Compound, Symmetry, System, Method, Surface energy [J/m2]
Cs4HgCdAsP, R3m, (10-14) surface, r2SCAN, 0.19
Ta5Re2Os8Al5(001) surface, P4/mmm, -, r2SCAN, 2.77
Ag2HgGeTe4(110) surface, I-4, -, r2SCAN+rVV10, 0.43
MgCN2, I-42d, (310) surface, r2SCAN+rVV10, 0.77